DFT results

Calculations on MgPt2Ga (No. 123) with r2SCAN yield a lowest optical phonon at the zone centre (negative if imaginary) of 75.24 cm⁻¹.
Calculations on Cu2MgSiTe4 (No. 121) with PBEsol yield a lowest optical phonon at the zone centre (negative if imaginary) of 44.01 cm⁻¹.
Calculations on KLi2P (Fm-3m) with PET-OMat-S+D3(BJ) (machine-learned potential) yield a lowest optical phonon at the zone centre (negative if imaginary) of 187.5 cm⁻¹.
With r2SCAN, we obtain for Ra3BaO4 (Cmmm) (on the lattice of Ra3SrO4) a lowest optical phonon at the zone centre (negative if imaginary) of 41.33 cm⁻¹, a mean electronic relative permittivity of 3.957 and a long-wavelength refractive index (mean over directions) of 1.989.
Calculations on Ge2SnS2Se (P3m1) with PET-OMat-S (machine-learned potential) yield a lowest optical phonon at the zone centre (negative if imaginary) of 48.54 cm⁻¹.
With rVV10, we obtain for CdSbCl (No. 11) a lowest optical phonon at the zone centre (negative if imaginary) of 20.30 cm⁻¹.
With r2SCAN, we obtain for Cs2RbMg3H9 (No. 166) a lowest optical phonon at the zone centre (negative if imaginary) of 56.62 cm⁻¹.
Calculations on Pb3CGe2 (I-4m2) with r2SCAN yield a lowest optical phonon at the zone centre (negative if imaginary) of 28.66 cm⁻¹.